First-principles data

PBEsol predicts that tetragonal ordered ZnS<sub>0.75</sub>Se<sub>0.25</sub> [P-4m2, #115] has a volume of 20.0 Å³ per atom.